First-principles data

At the HSE level, a neutral missing Se atom (VSe) (next to 3 Cr) in TiGaCr3Se8 (#160) (supercell size: 26 atoms, reference: pure elements) (remark: doubtful: it includes the strain energy of another functional's geometry) shows a formation enthalpy of 2.05 eV.